DFT results

CdZn$_3$S$_2$Te$_2$ (space group P-4m2, tetragonal) ((001)-plane biaxial strain: +1.6%) was studied in DFT (LDA), where its volume per atom equals 25 Å3/atom. Within SevenNet-0 (machine-learned potential), Ti$_2$Si$_3$C$_5$ (space group P3m1, trigonal) (at 5 GPa) is found to have a volume per atom of 11 Å3/atom.